DFT results

Formula & Case & Method & Remark & IS energy referenced to the separated reactants, neutral site and gas-phase HCl [eV] & Transition-state energy, E_TS, with the bare neutral site and HCl in the gas phase as the energy zero [eV] & Energy of the final state with respect to the neutral site plus free HCl [eV] \\
\hline
regular bond between two germanium atoms near the Ge(001)/GeO2 interface & 1.1 Å into the Ge from interface 1, total charge 0, reaction: Ge-Ge + HCl → Ge-Cl + H-Ge & HISS & one path at one site in one model; may include a change elsewhere in the stack; not checked against measurements & 0.71 & 2.92 & 2.16 \\